First-principles data

The point defect Bi_Si in α-quartz silicon dioxide (P3221, trigonal) (charge 0, spin 1/2, about C1 symmetry, nucleus: Bi with 4 O at 2.02 to 2.11 Å, part of the defect, 2.11 Å from the atom with the most spin) was studied in HSE06 (remark: the isotropic part lacks core polarization), where its isotropic ²⁰⁹Bi hyperfine coupling a equals 22223 MHz and its axial ²⁰⁹Bi hyperfine coupling b (A∥ = a + 2b) equals -68.5 MHz.

The Bi_Si–V_Si pair in silicon-I (charge -1, spin 1, about C3v symmetry, nucleus: Bi with 3 Si at 2.71 Å, part of the defect, 3.27 Å from the atom with the most spin) was studied in HSE06 (remark: rough, as it's sensitive to the k-mesh; the isotropic part lacks core polarization), where its isotropic ²⁰⁹Bi hyperfine coupling a equals -9.40 MHz and its axial ²⁰⁹Bi hyperfine coupling b (A∥ = a + 2b) equals 6.53 MHz.

Bi on Ga's site in β-Ga2O3 (C2/m) (charge +1, spin 1/2, on the Ga site with 6 O at a mean 2.00 Å, about Cs symmetry, nucleus: Bi with 6 O at 2.14 to 2.25 Å, part of the defect and with the most spin) was studied in HSE06 (remark: the isotropic part lacks core polarization), where its isotropic ²⁰⁹Bi hyperfine coupling a equals 29941 MHz and its axial ²⁰⁹Bi hyperfine coupling b (A∥ = a + 2b) equals -9.57 MHz.